K2NbO6Ta [Imm2]; PBEsol; highest Γ-point phonon frequency of the simulation cell 901.0 cm⁻¹
AlAs2In3P2 [Pmm2]; r²SCAN; highest Γ-point phonon frequency of the simulation cell 394.8 cm⁻¹; mixing energy relative to In3AlP4 and In3AlAs4 in the Pmm2 structure 4.504 meV per atom
Hg3STe3Zn [Amm2]; LDA; highest Γ-point phonon frequency of the simulation cell 235.1 cm⁻¹
GeHfMgO5 [Cmc2_1]; r²SCAN; highest Γ-point phonon frequency of the simulation cell 779.1 cm⁻¹; mixing energy relative to MgGe2O5 and MgHf2O5 in the Cmcm structure 38.84 meV per atom
Au3CuSb4Sn4 [P-43m]; r²SCAN; highest Γ-point phonon frequency of the simulation cell 123.0 cm⁻¹; mixing energy relative to AuSnSb and CuSnSb in the F-43m structure 7.406 meV per atom
InP [P6_3/mmc]; PET-OMat-S (machine-learned potential); highest Γ-point phonon frequency of the simulation cell 247.7 cm⁻¹
BaHf2O6Pb [Cm]; MACE-MPA-0+D3(BJ) (machine-learned potential); highest Γ-point phonon frequency of the simulation cell 609.1 cm⁻¹
MgS [P42/mnm], at 2 GPa; r²SCAN; highest Γ-point phonon frequency of the simulation cell 391.4 cm⁻¹
Bi2Te3 [C2/m]; MACE-MPA-0+D3(BJ) (machine-learned potential); highest Γ-point phonon frequency of the simulation cell 156.0 cm⁻¹
In2AlGaS4 [C2]; r²SCAN; highest Γ-point phonon frequency of the simulation cell 471.0 cm⁻¹
Cd3MgTe4 [P-43m]; r²SCAN; highest Γ-point phonon frequency of the simulation cell 244.3 cm⁻¹; mixing energy relative to CdTe and MgTe in the F-43m structure 1.794 meV per atom
Cu2TiZr3 [P4mm]; PET-MAD-S 1.6 (machine-learned potential); highest Γ-point phonon frequency of the simulation cell 241.2 cm⁻¹